Computed values

With rev-vdW-DF2, we obtain for the reaction N2H4* → NH2NH* + H* on Rh(111) precovered with 1.3 hfac per nm² (1.57 nm² cell, hfac: hexafluoroacetylacetonate) (remark: this method missed its lab check on clean surfaces' barriers; any barrier to entering the layer is left out) an apparent activation energy relative to the gas-phase reactant of -1.08 eV.
With rev-vdW-DF2, we obtain for the splitting of surface-bound HCOOH into surface-bound HCOO and one hydrogen adatom on ruthenium (0001) precovered with methylcyclopentadienyl at an areal density of 1.9 nm⁻² (surface cell area 1.59 nm²) (remark: this method missed its lab check on clean surfaces' barriers; any barrier to entering the layer is left out) an apparent activation energy relative to the gas-phase reactant of -0.58 eV.
Calculations on the reaction MoO2Br2* → MoO2Br* + Br* on Mo(321) precovered with 7.2 CO per nm² (1.11 nm² cell) with RPBE//rev-vdW-DF2 (remark: the saddle has no imaginary mode on a rigid slab; the layer rearranges into a higher form than its reference, and a lower one may exist) yield an apparent activation energy relative to the gas-phase reactant of -1.73 eV.
Calculations on the reaction Ir(MeCp)(chd)* → Ir(cyclo[C(CH2)CHCHCHCH])(chd)* + H* on Ir(211) precovered with 7.7 CO per nm² (1.82 nm² cell, chd: 1,3-cyclohexadiene) with RPBE//rev-vdW-DF2 (remark: any barrier to entering the layer is left out) yield an apparent activation energy relative to the gas-phase reactant of 4.18 eV.
With r2SCAN+rVV10//rev-vdW-DF2, we obtain for the reaction SiH3N(CH3)2* → SiH2N(CH3)2* + H* on Si-terminated PtSi(011) (axes b < a < c) precovered with 17.7 Pt per nm² (1.58 nm² cell) (remark: the same calculation in rev-vdW-DF2 missed its lab check on clean surfaces' barriers; the saddle has no imaginary mode on a rigid slab) an apparent activation energy relative to the gas-phase reactant of -1.47 eV.
Calculations on the reaction Si3H8* → SiH3SiH2SiH2* + H* on Si-terminated tetragonal WSi2(112) precovered with 14.5 Si per nm² (1.24 nm² cell) with r2SCAN+rVV10//rev-vdW-DF2 (remark: the same calculation in rev-vdW-DF2 missed its lab check on clean surfaces' barriers; the barrier may be far too high, as the path may not begin at the reactant's lowest pose; the search may have missed a lower arrangement of the layer) yield an apparent activation energy relative to the gas-phase reactant of -0.15 eV and a TS energy shift, covered minus clean surface, gas-referenced of 0.11 eV.
With r2SCAN+rVV10//rev-vdW-DF2, we obtain for CO2(ads) → CO(ads) + O(ads) on tetragonal MoSi2(112) (Si termination, O precoverage 7.3 nm⁻²) (surface cell area 1.24 nm²) (remark: the same calculation in rev-vdW-DF2 missed its lab check on clean surfaces' barriers; the layer has a lower arrangement that the search missed; the surface itself rearranges; counts from the reactant's rearranged layer; the top may be too high, as its layer is in a higher form than the reactant's; may include a further rebuilding of the surface; any barrier to entering the layer is left out; only an estimate, as no saddle converged) an apparent activation energy relative to the gas-phase reactant of 0.06 eV.